Simulation summary

CoPd2Ag (P-6m2) / r2SCAN / crystallographic density Dx: 10.73 g cm⁻³ / formation energy with respect to competing phases: 86 meV per atom / cohesive energy: 3.91 eV per atom / D(EF): 0.81 per eV per atom